Y3GaN (Pm-3m), (100) surface | r²SCAN (remark: on the Y2N side of (100), next to Y) | energy barrier for H2 dissociation from the molecularly adsorbed state (r²SCAN) 0.22 eV | r2SCAN energy of H2 fragments coadsorbed on neighboring sites -2.37 eV | E_TS(H2 dissociation, r²SCAN) -0.07 eV
Li5FePd6 (Immm) | r²SCAN (remark: the magnetic order is undecided) | magnetic moment per atom 0.3 Bohr magnetons per atom
thio-LISICON Li4GeS4 | r2SCAN+rVV10 | mass density 2.30 g/cm³ | formation energy ΔE_cp relative to the most competing phases -22 meV atom⁻¹ | energy of cohesion 3.75 eV per atom [lab value: density = 2.248 g/cm³ (orthorhombic, X-ray density)]
Mg2Ni2Ta2O9 (magnesium nickel tantalum oxide) (P-3c1), metal: Mg | r2SCAN+U | reductive stability limit versus magnesium metal 1.87 V | theoretical Mg capacity of the first reduction plateau 160 mAh/g | anodic limit vs. Mg 3.07 V | specific capacity for magnesium removal in the first oxidation step 60 mAh/g
FHf12Mg4N15 (I4/mmm), spin polarisation off | r²SCAN | mass density 11.23 g/cm³ | energy of cohesion 6.68 eV per atom | electronic density of states at the Fermi level N(E_F) 0.164 per eV per atom
intermetallic Gd2Os (I4/mmm) | r2SCAN+rVV10 | K_0 60 GPa
Mo3N2 (molybdenum nitride) (R-3m), (10-11) surface | GGA-PBEsol | surface energy per unit area 2.8 J m-2
Ba2La2Co4O11 (barium lanthanum cobalt oxide) (Pmmm) | HSE | calculated band gap E_g 2.3 eV